Compound & Symmetry & Case & Theory & Remark & Equilibrium activation energy of diffusion by Si vacancies, from its most stable site (Ta-rich) [eV] & Equilibrium activation energy of diffusion by Si vacancies, from its most stable site (Si-rich) [eV] \\
\hline
tantalum disilicide & P6$_{2}$22 & Ga dissolved, element-rich limits at μ$_{i}$ = μ$_{i}$(pure element) or where a vacancy formation energy reaches zero, other compounds neglected & optB86b-vdW on r²SCAN geometries & the same calculation in r2SCAN missed its lab check & 2.02 & 2.70 \\